Calculated properties

orthorhombic Bi2GeO5 in No. 36; r²SCAN; mass per unit volume: 8.07 g/cm³; ΔE vs. competing phases: 7 meV per atom; E_coh per atom: 4.33 eV/atom
Sc16InGe7Se32 in P-43m; r²SCAN; bulk modulus B0: 55 GPa
rhombohedral intermetallic Li6CdPb in No. 166; r²SCAN+rVV10; E_f: -0.3 eV/atom
tetragonal bismuth scandium oxide (BiSc2O2) in No. 139; r²SCAN; contribution of {001} to the surface area of the equilibrium crystal shape (ECS): 9 %
CrHf15N8 in Imm2, dilute Cr solute; r²SCAN; enthalpy of solution of the dopant: 1.90 eV; E_sol(dopant) at the solubility limit: 1.90 eV; ΔV per solute atom: -5.4 Å3; Eb (solute–vacancy): 0.55 eV
anorpiment (As2S3), Cd atom occupying an As lattice site; the study of a defect (r²SCAN+rVV10, against HSE06's band edges, with one trapped carrier's self-interaction removed); defect formation energy at mid-gap under the most favorable growth conditions: 1.11 eV
orthorhombic intermetallic LaRuGa2 in No. 62; r²SCAN; E_f: -0.6 eV/atom
orthorhombic tungsten oxide (WO3) in No. 57, Ta atom occupying a W lattice site; the study of a defect (r²SCAN, along one configuration coordinate); full width at half-maximum (FWHM) of the defect-related PL band at 300 K: 0.57 eV; HR factor of the defect: 14.2
sphalerite ZnSe; HSE06; calculated min. direct gap: 2.47 eV [observed: band gap 2.58 eV (sphalerite, at Γ)]
cubic Ga8SbAs7 in No. 216, interstitial S; the study of a defect (r²SCAN, against HSE06's band edges); defect formation energy at mid-gap under the most favorable growth conditions: 2.80 eV; interstitial E_f at EF = Eg/2 (elemental chemical potential): 1.72 eV
tetragonal intermetallic Cu2PtGa in No. 123; r²SCAN; rms Fermi velocity: 7.65 10⁵ m/s; ħω_p,a: 7.54 eV; ωp,b: 7.54 eV; unscreened plasma frequency along c: 5.78 eV
monoclinic Zn15BO16 in No. 8; r²SCANh; E_f: -1.7 eV/atom
orthorhombic NaTaO3 in Pnma; DD-RSH-CAM with spin-orbit coupling; calculated band gap Eg: 5.2 eV [observed: band gap 4.0 eV (perovskite, powder, solid-state synthesis at 850 °C)]
orthorhombic magnesium cadmium selenide (MgCdSe2) in No. 33; r²SCAN; average volume per atom: 28 Å³/atom
BiAuO2 in R-3m; a fit to the RPA's screening (on r²SCAN's bands); inverse range of the dielectric screening: 1.29 Å⁻¹
tetragonal intermetallic TiFeNi14 in No. 123; r²SCAN; calculated band gap Eg: 0.0 eV